First-principles data

With DFT-r2SCAN, we obtain for YFe2Ge2 in I4/mmm a ρ_calc of 6.87 g/cm3, an energy above the convex hull of competing phases of -27 meV per atom, an E_coh per atom of 4.72 eV per atom and a total density of states (TDOS) at EF of 0.32 per eV per atom. With DFT-r2SCAN, we obtain for Zr3SiO in Cmcm a ρ_calc of 6.40 g/cm3, an energy above the convex hull of competing phases of 18 meV per atom, an E_coh per atom of 6.56 eV per atom and a total density of states (TDOS) at EF of 0.32 per eV per atom. Calculations on Ho3TaO7 in C2221 with DFT-HSE06 yield a ρ_calc of 9.07 g/cm3 and an energy above the convex hull of competing phases of -6 meV per atom. Experimentally, ZnTe (F-43m) has a density of 5.51 g/cm³ (300 K) and a cohesive energy of 109 kcal/mol (ZnS type, atomization enthalpy at 298 K, thermochemical cycle). With DFT-r2SCAN, we obtain for sphalerite zinc telluride a ρ_calc of 5.61 g/cm3, an energy above the convex hull of competing phases of -402 meV per atom and an E_coh per atom of 2.44 eV per atom. With rev-vdW-DF2, we obtain for vanadium diselenide (VSe₂) in P6₃/mmc a ρ_calc of 5.88 g/cm3, an energy above the convex hull of competing phases of -52 meV per atom and a total density of states (TDOS) at EF of 0.60 per eV per atom. With r²SCAN+rVV10, we obtain for RuCd₈Hg₃Se₁₂ in P1 a ρ_calc of 6.24 g/cm3, an energy above the convex hull of competing phases of 127 meV per atom and an E_coh per atom of 2.63 eV per atom. Calculations on InY₃O₆ in R3̄ with r²SCAN+rVV10 yield a ρ_calc of 5.52 g/cm3, an energy above the convex hull of competing phases of 9 meV per atom and an E_coh per atom of 6.69 eV per atom. With r²SCAN+rVV10, we obtain for ScZr2Sb in P42/mmc a ρ_calc of 6.59 g/cm3, an energy above the convex hull of competing phases of 142 meV per atom, an E_coh per atom of 5.24 eV per atom and a total density of states (TDOS) at EF of 0.95 per eV per atom. Calculations on Nb₃HfC₄ in C2/m with DFT-r2SCAN yield a ρ_calc of 9.10 g/cm3, an energy above the convex hull of competing phases of 4 meV per atom, an E_coh per atom of 7.77 eV per atom and a total density of states (TDOS) at EF of 0.34 per eV per atom. With r²SCAN+rVV10, we obtain for AlGa₂AsTe₂Se in Cm a ρ_calc of 5.10 g/cm3, an E_coh per atom of 3.43 eV per atom and a total density of states (TDOS) at EF of 0.043 per eV per atom. Calculations on Mg2Rh3P3 in Immm with DFT-r2SCAN yield a ρ_calc of 6.04 g/cm3, an energy above the convex hull of competing phases of 119 meV per atom, an E_coh per atom of 4.45 eV per atom and a total density of states (TDOS) at EF of 0.26 per eV per atom. With DFT-r2SCAN, we obtain for RbCu₂(SO₄)₂(OH)·H₂O in Cm a ρ_calc of 3.65 g/cm3, an energy above the convex hull of competing phases of -4 meV per atom and an E_coh per atom of 4.11 eV per atom. Calculations on MgNa₂GeO₄ in Pc with DFT-r2SCAN yield a ρ_calc of 3.22 g/cm3, an energy above the convex hull of competing phases of -6 meV per atom and an E_coh per atom of 4.60 eV per atom. With DFT-r2SCAN, we obtain for Cd₂Nb₃N in P4₁32 a ρ_calc of 9.10 g/cm3, an energy above the convex hull of competing phases of 100 meV per atom, an E_coh per atom of 4.80 eV per atom and a total density of states (TDOS) at EF of 0.22 per eV per atom. With DFT-r2SCAN, we obtain for Ag7InAl8S16 in I-4 a ρ_calc of 3.81 g/cm3, an energy above the convex hull of competing phases of 48 meV per atom and an E_coh per atom of 3.95 eV per atom. Calculations on RuSn₁₅Mg₁₆O₄₈ in R3 with r²SCANh yield a ρ_calc of 5.66 g/cm3 and an energy above the convex hull of competing phases of 17 meV per atom. Calculations on InLa₃Te₂ in Immm with DFT-r2SCAN yield a ρ_calc of 6.24 g/cm3, an energy above the convex hull of competing phases of 22 meV per atom, an E_coh per atom of 4.56 eV per atom and a total density of states (TDOS) at EF of 0.30 per eV per atom. Calculations on PdNiSi₂ in P2₁/m with DFT-PBEsol yield a ρ_calc of 6.95 g/cm3, an energy above the convex hull of competing phases of 15 meV per atom and a total density of states (TDOS) at EF of 0.33 per eV per atom. Calculations on Sn₈Ga₇Pt₈Fe in F4̄3m with DFT-r2SCAN yield a ρ_calc of 10.63 g/cm3, an energy above the convex hull of competing phases of 29 meV per atom, an E_coh per atom of 4.50 eV per atom and a total density of states (TDOS) at EF of 0.38 per eV per atom. As measured, SrTiO3 (Pm-3m) has a density of 5.13 g/cm³ (isometric, single crystal). Calculations on cubic perovskite strontium titanium oxide with DFT-r2SCAN yield a ρ_calc of 5.11 g/cm3, an energy above the convex hull of competing phases of -46 meV per atom and an E_coh per atom of 6.45 eV per atom. Calculations on Zn₃Cu₂Ca in P6/mmm with r²SCAN+rVV10 yield a ρ_calc of 6.35 g/cm3, an energy above the convex hull of competing phases of -11 meV per atom, an E_coh per atom of 2.82 eV per atom and a total density of states (TDOS) at EF of 0.39 per eV per atom. With DFT-r2SCAN, we obtain for palladium metaarsenate (PdAs₂O₆) in P3̄1m a ρ_calc of 6.15 g/cm3 and an energy above the convex hull of competing phases of -22 meV per atom. With r²SCAN+rVV10, we obtain for Al₂Au₆Cu in Fmmm a ρ_calc of 15.07 g/cm3, an energy above the convex hull of competing phases of -3 meV per atom, an E_coh per atom of 4.06 eV per atom and a total density of states (TDOS) at EF of 0.27 per eV per atom. With r²SCAN+rVV10, we obtain for Y3AlO6 in R-3 a ρ_calc of 5.00 g/cm3, an energy above the convex hull of competing phases of 65 meV per atom and an E_coh per atom of 7.14 eV per atom. Calculations on Ag₃SbS₄ in Pmn2₁ with DFT-r2SCAN yield a ρ_calc of 4.91 g/cm3, an energy above the convex hull of competing phases of 11 meV per atom and an E_coh per atom of 3.04 eV per atom. Calculations on Cu3Se2S in Cmcm with DFT-r2SCAN yield a ρ_calc of 5.69 g/cm3, an energy above the convex hull of competing phases of -6 meV per atom, an E_coh per atom of 3.52 eV per atom and a total density of states (TDOS) at EF of 0.32 per eV per atom. With r²SCAN+U, we obtain for SnCu₈Sr₇O₁₆ in C2 a ρ_calc of 5.92 g/cm3, an energy above the convex hull of competing phases of 89 meV per atom and a total density of states (TDOS) at EF of 0.12 per eV per atom. Calculations on Hf₂Y₃N₄ in C2/m with DFT-r2SCAN yield a ρ_calc of 8.34 g/cm3, an energy above the convex hull of competing phases of 46 meV per atom, an E_coh per atom of 6.66 eV per atom and a total density of states (TDOS) at EF of 0.27 per eV per atom. With r²SCAN+rVV10, we obtain for Yb2MgS4 in Fd-3m a ρ_calc of 5.02 g/cm3, an energy above the convex hull of competing phases of 78 meV per atom and an E_coh per atom of 4.59 eV per atom. Calculations on BiErCl₆ in C2 with HSE06+D3 yield a ρ_calc of 4.16 g/cm3 and an energy above the convex hull of competing phases of 20 meV per atom. Calculations on MoTi₅N₆ in P3̄m1 with DFT-r2SCAN yield a ρ_calc of 6.07 g/cm3, an energy above the convex hull of competing phases of 54 meV per atom, an E_coh per atom of 6.47 eV per atom and a total density of states (TDOS) at EF of 0.47 per eV per atom. Calculations on MgNaN in P4/nmm with DFT-r2SCAN yield a ρ_calc of 2.51 g/cm3, an energy above the convex hull of competing phases of 90 meV per atom and an E_coh per atom of 2.97 eV per atom.